Simulation summary

Compound	Symmetry	Method	Mean atomic volume [Å³/atom]
tetragonal LiSrN	P42/mmc	r²SCAN+rVV10	17.9